Computed values

Task: estimate the PBEsol result for a dilute Fe solute in Ti4BN2 [Cmcm].
Answer: heat of solution of iron on the boron sublattice 0.45 eV, enthalpy of solution of Fe substituting for B at the solubility limit 0.96 eV and change in supercell volume on replacing one boron atom with iron 5.3 Å³